{"compound": "HfZrO4", "space_group": "P21", "system": "Al on Zr's site, an ordered alloy", "method": "DD-RSH-CAM", "shortest Al–O bond length, q = +1 [Å]": 1.82, "Al displacement from the ideal lattice site, charge state +1 [Å]": 0.47, "shortest Al–O bond length, q = -1 [Å]": 1.89, "Al displacement from the ideal lattice site, charge state -1 [Å]": 0.25}
{"compound": "bare CoSi2(111), ending in a Si-Co-Si trilayer", "system": "surface Si atom (bonded to 3 Co and 3 Si, and to O of the adsorbate; 0.1 Å above the adsorbate-free surface's top heavy atom) beside intact adsorbed acetone, coverage 0.91 per nm²", "method": "r2SCAN ΔSCF on r2SCAN+rVV10 geometries", "remark": "its lab check passed, but had no case like this; a bond of the surface opens", "EB(Si 2p3/2) (EF = 0, calibrated to one experimental line) [eV]": 99.46, "Si 2p3/2 relative binding energy (substrate line set to zero) [eV]": 0.07, "initial-state Si 2p3/2 chemical shift referenced to the substrate signal [eV]": -0.08, "Si 2p3/2 core-level shift from the substrate line (final-state part only) [eV]": 0.15}
{"compound": "a Ge dangling bond (backed by three Ge) near the interface of GeO2 on Ge(001)", "system": "1.5 Å into the Ge from interface 2, total charge +1, reaction: Ge-H → bare Ge + H in a nearby bond", "method": "HSE06", "remark": "one path at one site in one model; the products have a lower arrangement; a carrier stays in the bands, so the reacting atoms have another charge; not checked against measurements", "energy of the final state relative to the initial state [eV]": 1.28}
{"compound": "gaseous ZnEtI", "system": "name: ethyliodozinc", "method": "B2GP-PLYP-D3(BJ)//ωB97X-D3(BJ)", "vertical ionization energy [eV]": 9.44}
{"compound": "an isolated pair of neutral Sc and In atoms", "system": "lowest electronic state found, relative to the separate atoms", "method": "scalar-relativistic r2SCAN", "remark": "not checked against measurements", "pair potential V(r) at r = 1.3 Å [eV]": 46.89, "pair potential V(r) at r = 1.4 Å [eV]": 31.94, "pair potential V(r) at r = 1.5 Å [eV]": 21.81, "pair potential V(r) at r = 1.6 Å [eV]": 14.87, "pair potential V(r) at r = 1.8 Å [eV]": 6.590, "pair potential V(r) at r = 2 Å [eV]": 2.526}
{"compound": "pristine (100) face of TiN", "system": "ordered monolayer of the thiol C11H24S (R-SH → RS* + ½ H2, R = undecyl), surface density 4.48 molecules per nm², 2 in each cell", "method": "r2SCAN+rVV10 on rev-vdW-DF2 geometries", "remark": "not checked against measurements", "energy of reaction per attached molecule starting from the unfunctionalised substrate and the gas (negative if downhill) [eV]": -2.22, "work function of the unfunctionalized surface [eV]": 2.78}
{"compound": "defect complex of an oxygen vacancy and an added nitrogen atom near the a-Al₂O₃/a-InGaZnO₄ heterointerface", "system": "0.7 Å into the a-InGaZnO₄ from interface 2", "method": "HISS", "remark": "one site in one model; shallow levels aren't counted; includes a wider rearrangement of the stack", "stable charge state at the a-InGaZnO₄ VBM [e]": 3, "stable charge state with the Fermi level at the conduction band minimum of a-InGaZnO₄ [e]": -1}
{"compound": "3C-SiC:Ga (F-43m, [Ga] = 1.8×10²¹ cm⁻³, 3.7% of Si sites)", "system": "without spin-orbit coupling, periodic arrangement of neutral dopant atoms, undoped bulk r2SCAN cell dimensions", "method": "TASK on r2SCAN geometries", "remark": "not checked against measurements", "zone-folding-corrected Fermi velocity ratio vF(doped)/vF(undoped band)": 0.92, "Fermi-surface spectral weight of the unfolded band [%]": 80, "fraction of the band's weight on gallium at the Fermi surface [%]": 6.7, "host band weight on the substitution site before doping (at the Fermi surface) [%]": 1.0}
{"compound": "4H-SiC", "space_group": "P63mc", "system": "As on Si's site, 4H polytype, quasi-cubic (k) Si site, charge +1, no free-carrier scattering, 1e20 defects/cm³", "method": "PBEsol (partly with r2SCAN force constants) + T-matrix and Boltzmann transport", "remark": "the same calculation in r2SCAN missed its lab check on dopants that give free carriers; the defect's scattering is probably a little low", "300 K lattice thermal conductivity k⊥c [W m-1 K-1]": 228, "c-axis lattice thermal conductivity κL at 300 K [W m-1 K-1]": 203}
{"compound": "rutile GeO2", "space_group": "P42/mnm", "system": "vacancy of O next to a vacancy of O, in its lowest form at each charge", "method": "r2SCAN", "remark": "not checked against measurements", "(1+/0) donor level above the valence band [eV]": 2.05, "pressure coefficient of the (+1/0) transition level relative to the valence band maximum [meV/GPa]": -20, "pressure derivative of the (+1/0) level depth below the conduction-band minimum [meV/GPa]": 71}
{"compound": "gas-phase reaction CH3CH2OH + cyclo[OSiH2OSiH2OSiH2OSiH2] → CH3CH2OSiH2OSiH2OSiH2OSiH2OH", "system": "second reactant: a molecular model of a siloxane ring of four Si; surface modeled: silica", "method": "r2SCAN-D4//ωB97X-D3(BJ)", "remark": "not checked against measurements", "molar reaction enthalpy ΔrH at T = 298 K [kJ/mol]": -18.9}
{"compound": "Zn on In's site in free-standing monolayer InSe", "method": "HSE06", "remark": "not checked against measurements", "formation energy when neutral (from hcp Zn and solid In) [eV]": 0.84}
{"compound": "BaZrO₃ perovskite", "system": "(001) epilayer with -3% biaxial strain, sp. gr. I4/mcm, pseudocubic a ≤ b", "method": "PBEsol", "remark": "the same calculation in PBEsol on the r2SCAN+rVV10 structure missed its lab check", "a-axis high-frequency permittivity ε∞": 4.96, "optical dielectric constant along the b axis": 4.96, "optical permittivity ε∞ along c": 5.01}
{"compound": "amorphous SiOCN with 11% H (modelled as Si40O40N18C10H14)", "system": "one Xe atom, at one cell's lowest site, centred 3.18 Å from the nearest atom of the undisturbed glass, closest contact Xe to H 3.20 Å", "method": "rev-vdW-DF2 on r2SCAN+rVV10 geometries", "remark": "not checked against measurements; the glass is a bond-switching model", "solution energy (relative to the free gas, negative if bound) [eV]": -0.46}
{"compound": "HCl on Cl/Ru(0001) at an Cl precoverage of 6.9 atoms/nm²", "system": "lateral cell area: 1.02 nm²", "method": "rev-vdW-DF2", "remark": "an adsorbed state may be short-lived", "Cl–H bond length in the adsorbate [Å]": 1.31}
{"compound": "hydroxylated monoclinic HfO2(-111), with 2.3 terminal OH and 2.3 bridging OH per nm²", "system": "Hf atom (in C4H13HfN2O; bonded to O and 2 N, and to 2 O of the surface) of the adsorbed product of the step O-Hf(NMe2)3* + H2O → O-Hf(NMe2)2(OH)* + HNMe2 (earlier: Hf(NMe2)4 binds at O-H and loses NMe2 as HNMe2), coverage 0.76 per nm²", "method": "HSE06 ΔSCF on r2SCAN+rVV10 geometries", "remark": "not checked against measurements; the product may have lower forms; less sure for a transition metal in a compound", "change in hafnium 4f7/2 binding energy from Hf bound to 4 N in tetrakis(dimethylamino)hafnium gas [eV]": 0.73}